- Cd<sub>2</sub>ZnSeTe<sub>2</sub> [I-4m2, no. 119], neutral tellurium on the selenium site, 30-atom supercell, elemental reference states: DFT (PBEsol) energy of formation 0.39 eV
- PtRh2S4 [I41/amd], neutral Pt-on-Rh antisite, 28-atom cell, from the pure elements: OFR2 (remark: doubtful: it includes the strain energy of another functional's geometry) energy of formation 0.36 eV
- H<sub>4</sub>CoO<sub>2</sub>Br<sub>2</sub> [C2/m, no. 12], neutral interstitial copper, 27-atom supercell, elemental reference states: DFT (PBEsol) energy of formation 1.31 eV
- Al<sub>5</sub>NP<sub>4</sub> [I-4, no. 82], neutral aluminum vacancy defect (next to 1 N), 30-atom supercell, elemental reference states: rMS-RPBEl (remark: doubtful: it includes the strain energy of another functional's geometry) energy of formation 4.90 eV
- MgRh3B [Amm2], neutral Mg-on-Rh antisite (14-fold site), 30-atom cell, from the pure elements: DFT (r2SCAN) energy of formation 0.65 eV
- Sr<sub>2</sub>MgS<sub>3</sub> [P-3m1, no. 164], neutral magnesium vacancy defect, 24-atom supercell, elemental reference states: PET-OMat-S (machine-learned potential) energy of formation 5.36 eV
- In<sub>2</sub>GaPSb<sub>2</sub> [I-4m2, no. 119], neutral gallium vacancy defect, 30-atom supercell, elemental reference states: optB88-vdW (remark: doubtful: it includes the strain energy of another functional's geometry) energy of formation 1.81 eV
- Ga<sub>3</sub>PAs<sub>2</sub> [Pm, no. 6], neutral arsenic vacancy defect (site 4 of 4), 24-atom supercell, elemental reference states: DFT (PBEsol) energy of formation 2.91 eV
- HfZr<sub>2</sub>TaSe<sub>8</sub> [C2/m, no. 12], neutral selenium vacancy defect (site 2 of 4), 24-atom supercell, elemental reference states: MACE-MPA-0 (machine-learned potential) (remark: doubtful: it includes the strain energy of another functional's geometry) energy of formation 2.43 eV
- MgScPt [Pnma, no. 62], neutral platinum vacancy defect, 24-atom supercell, elemental reference states: DFT (PBEsol) energy of formation 2.89 eV
- B<sub>6</sub>N<sub>5</sub>P [Pmm2, no. 25], neutral boron vacancy defect (site 4 of 4), 48-atom supercell, elemental reference states: PET-OMat-S (machine-learned potential) energy of formation -0.59 eV
- Sr2MnAsO6 [I4/m], neutral O vacancy (site 1 of 2), 40-atom cell, from the pure elements: DFT (r2SCAN) energy of formation 3.05 eV
- ordered Ga<sub>0.5</sub>Al<sub>0.5</sub>As<sub>0.75</sub>Sb<sub>0.25</sub> [P3m1, no. 156], neutral arsenic on the aluminum site (site 1 of 2), 32-atom supercell, elemental reference states: hybrid DFT (HSE06) (remark: doubtful: it includes the strain energy of another functional's geometry) energy of formation 2.50 eV
- ordered CdS<sub>0.25</sub>Se<sub>0.5</sub>Te<sub>0.25</sub> [Amm2, no. 38], neutral tellurium interstitial, 32-atom supercell, elemental reference states: DFT (PBEsol) energy of formation 1.64 eV
- Fe2Ge3 [P-4c2], neutral Ge vacancy (5-fold site), 40-atom cell, Ge-rich: r2SCAN+rVV10 (remark: doubtful: it includes the strain energy of another functional's geometry) energy of formation 0.35 eV
- Si<sub>8</sub>CGe<sub>7</sub> [Cm, no. 8], neutral germanium on the silicon site (site 3 of 6), 32-atom supercell, elemental reference states: PET-OMat-S (machine-learned potential) energy of formation 0.12 eV